Calculated properties

| formula | case | functional | remark | result |
|---|---|---|---|---|
| free-standing (001) slab of monoclinic (P21/c) Hf0.5Zr0.5O2 with 6 cation layers | Hf and Zr on alternate atomic planes, top and bottom surfaces each with 2 × (2 F in place of one O) per 27 Å² cell | r2SCAN+rVV10 | not checked against measurements | average net cation charge from Bader analysis in cation layer 1 from the surface, mean of both surfaces 2.75 e; average net cation charge from Bader analysis in cation layer 2 from the surface, mean of both surfaces 2.66 e; average net cation charge from Bader analysis in cation layer 3 from the surface, mean of both surfaces 2.66 e |
| t-HfO2 (112) slab in vacuum (P42/nmc, 12 cation layers) | Miller indices referred to a 3.6 × 3.6 × 5.2 Å cell, clean surface, symmetry-constrained | r2SCAN+rVV10 | not checked against measurements; keeps its phase only while its symmetry is held | average net cation charge from Bader analysis in cation layer 1 from the surface, mean of both surfaces 2.59 e; average net cation charge from Bader analysis in cation layer 2 from the surface, mean of both surfaces 2.66 e; average net cation charge from Bader analysis in cation layer 3 from the surface, mean of both surfaces 2.67 e; average net cation charge from Bader analysis in cation layer 4 from the surface, mean of both surfaces 2.68 e; average net cation charge from Bader analysis in cation layer 5 from the surface, mean of both surfaces 2.68 e; average net cation charge from Bader analysis in cation layer 6 from the surface, mean of both surfaces 2.67 e |